ωB97M-V/SMD//B3LYP-D4 predicts that the intermediate in the aqueous cleavage of the Si-O bond of Si(OH)F2-OH by HO2⁻ (keeping its O-O bond) (3 further explicit waters, etchant at 1 mol/L, associative path; at this point: adduct) has a Si-O Wiberg bond order (bond to the leaving group) of 0.70, an intrinsic atomic orbital charge on the central Si of 1.95 e and an intrinsic atomic orbital charge on the leaving O of -0.93 e.
ωB97M-V/SMD//B3LYP-D4 predicts that the fourth transition state in the aqueous cleavage of the Si-O bond of SiF3-OSiH3 (a cluster model of SiO2) by F⁻ (4 further explicit waters, etchant at 1 mol/L, associative path; at this point: H transfer) has a Si-O Wiberg bond order (bond to the leaving group) of 0.43, an intrinsic atomic orbital charge on the central Si of 1.96 e and an intrinsic atomic orbital charge on the leaving O of -0.91 e.
ωB97M-V/SMD//B3LYP-D4 predicts that the third stable intermediate on the aqueous hydrolysis pathway for Si-O bond breaking in Si(OSiH₃)F₂-OSiH₃ as a cluster model of SiO₂ (4 further explicit waters, in pure water, associative path; at this point: adduct) has a Si-O Wiberg bond order (bond to the leaving group) of 0.38, an intrinsic atomic orbital charge on the central Si of 1.97 e and an intrinsic atomic orbital charge on the leaving O of -0.85 e.
ωB97M-V/SMD//B3LYP-D4 gives the first activated complex in the rupture of the Si–O linkage of Si(OSiH₃)(OH)F-OSiH₃ (cluster representing SiO₂) by H2O with the participation of NH₃ in the aqueous phase (3 further explicit waters, etchant at 1 mol/L, associative path; at this point: Si-O forms and H transfer) a Si-O Wiberg bond order (bond to the leaving group) of 0.71, an intrinsic atomic orbital charge on the central Si of 1.94 e, an intrinsic atomic orbital charge on the leaving O of -1.02 e and a Si-O Wiberg bond order (forming bond) of 0.20.
ωB97M-V/SMD//B3LYP-D4 gives the second transition state in the aqueous cleavage of the Si-O bond of Si(OH)2-O in the ring Si(OH)2O(SiH2O)3 (a cluster model of SiO2) by HF2⁻ with NH4⁺ (3 further explicit waters, etchant at 1 mol/L, its parts already together, associative path; at this point: H transfer) a Si-O Wiberg bond order (bond to the leaving group) of 0.40, an intrinsic atomic orbital charge on the central Si of 1.91 e and an intrinsic atomic orbital charge on the leaving O of -0.92 e.
ωB97M-V/SMD//B3LYP-D4 predicts that the intermediate along the aqueous pathway breaking the Si-O bond of Si(CH₃)(OH)₂-OSiH₃ (cluster model for an organosilicate low-k dielectric) by HF₂⁻ (2 further explicit waters, etchant at 1 mol/L, associative path; at this point: adduct) has a Si-O Wiberg bond order (bond to the leaving group) of 0.67, an intrinsic atomic orbital charge on the central Si of 1.81 e, an intrinsic atomic orbital charge on the leaving O of -1.02 e and a Si-F Wiberg bond order (new bond) of 0.43.
ωB97M-V/SMD//B3LYP-D4 gives the first transition state in the aqueous cleavage of the Si-O bond of Si(OH)3-OB(OH)2 (a cluster model of borosilicate glass) by H2F3⁻ (3 further explicit waters, etchant at 1 mol/L, associative path; at this point: Si-F forms) a Si-O Wiberg bond order (bond to the leaving group) of 0.63, an intrinsic atomic orbital charge on the central Si of 1.93 e, an intrinsic atomic orbital charge on the leaving O of -0.89 e and a Si-F Wiberg bond order (forming bond) of 0.20.
ωB97M-V/SMD//B3LYP-D4 gives the fifth intermediate in the aqueous cleavage of the Si-O bond of Si(OSiH3)F2-OSiH3 (a cluster model of SiO2) by OH⁻ (6 further explicit waters, etchant at 1 mol/L, associative path; at this point: adduct) a Si-O Wiberg bond order (bond to the leaving group) of 0.37, an intrinsic atomic orbital charge on the central Si of 1.89 e and an intrinsic atomic orbital charge on the leaving O of -0.84 e.
ωB97M-V/SMD//B3LYP-D4 predicts that the second intermediate in the aqueous cleavage of the Si-O bond of Si(OH)3-OB(OH)2 (a cluster model of borosilicate glass) by H3PO4 with H3O⁺ (3 further explicit waters, etchant at 1 mol/L, its parts already together, associative path; at this point: adduct) has a Si-O Wiberg bond order (bond to the leaving group) of 0.34, an intrinsic atomic orbital charge on the central Si of 1.89 e and an intrinsic atomic orbital charge on the leaving O of -0.71 e.
ωB97M-V/SMD//B3LYP-D4 gives the third intermediate in the aqueous cleavage of the Si-O bond of SiF₃-OSi(OH)₃ (a cluster model of SiO₂) by F⁻ (4 further explicit waters, etchant at 1 mol/L, associative path; at this point: adduct) a Si-O Wiberg bond order (bond to the leaving group) of 0.48, an intrinsic atomic orbital charge on the central Si of 1.95 e and an intrinsic atomic orbital charge on the leaving O of -1.00 e.
ωB97M-V/SMD//B3LYP-D4 predicts that the fourth transition state in the aqueous cleavage of the Si-O bond of SiF3-OSiH3 (a cluster model of SiO2) by H3PO4 (6 further explicit waters, etchant at 1 mol/L, associative path; at this point: Si-O breaks) has a Si-O Wiberg bond order (bond to the leaving group) of 0.07, an intrinsic atomic orbital charge on the central Si of 1.99 e and an intrinsic atomic orbital charge on the leaving O of -0.88 e.
ωB97M-V/SMD//B3LYP-D4 gives the fifth transition state in the aqueous cleavage of the Si-O bond of SiF3-OSn(OH)3 (a cluster model of a silicate of Sn) by OH⁻ (3 further explicit waters, etchant at 1 mol/L, associative path; at this point: Si-O breaks) a Si-O Wiberg bond order (bond to the leaving group) of 0.06, an intrinsic atomic orbital charge on the central Si of 2.00 e and an intrinsic atomic orbital charge on the leaving O of -0.93 e.